Calculated properties

[r²SCAN] amorphous InGaZnO4 (cooled at 270 K/ps), O atom (bonded to 1 In, 2 Ga and 1 Zn; 2.78 Å from the defect) at an O vacancy holding one H (charge +1; as H on metal; the missing O was bonded to 2 In and 1 Ga; nearest metals Ga at 1.9 Å, In at 2.1 Å, In at 2.5 Å, Ga at 3.5 Å and In at 3.5 Å) (remark: not checked against measurements; a learned potential made the glass; without the cell's charged background, about 0.2 eV higher per unit of positive charge; with the core hole its sign may differ): initial-state contribution to the O 1s binding energy shift from the average over O atoms in the defect-free film = 0.34 eV, change in the atom's initial-state O 1s binding energy on introducing the defect = 0.20 eV